Simulation summary

DD-RSH-CAM with spin-orbit coupling gives BiMg2O2(AsO4) (Cmcm) a calculated E_g^dir − E_g (DD-RSH-CAM) of 0.00 eV.
r²SCAN+rVV10 predicts that the (023) surface of LaY2Te4 (Cmcm) has a vacuum work function of 3.86 eV.
HSE predicts that BaZnVF7 (P21/c) has a calculated band gap E_g of 3.60 eV.
r²SCAN predicts that tetragonal CaGaAlSe4 (P4/nbm) has a ΔH_f of -1.28 eV/atom.
r²SCAN+rVV10 gives monoclinic CsAg3Se2 (C2/m) a volumetric mass density of 6.63 g/cc, a signed distance to the hull of all other phases (positive above) of -19 meV/atom and a cohesive energy (E_coh) of 3.14 eV/atom.
the study of doping limits (r²SCAN+rVV10, against HSE06's band edges) gives trigonal Sn2Sb2Te4S (P-3m1) an n-type doping limit below the conduction band minimum of 0.42 eV and a p-type pinning level E_pin − E_VBM of -0.33 eV.
r²SCAN predicts that the (210) facet of cubic WAl (Fd-3m) has a surface energy per unit area of 2.60 J/m2.
r²SCAN predicts that monoclinic thorium(IV) selenite (Th(SeO3)2) (P2_1/c) has a volume of 15.5 Å^3/atom.